Calculated properties

crystal & symmetry & functional & remark & mean electronic relative permittivity & long-wavelength refractive index (mean over directions) \\
\hline
monoclinic CsSnH & P2$_{1}$/m, No. 11 & DFT-PBEsol & doubtful & 8.007 & 2.830 \\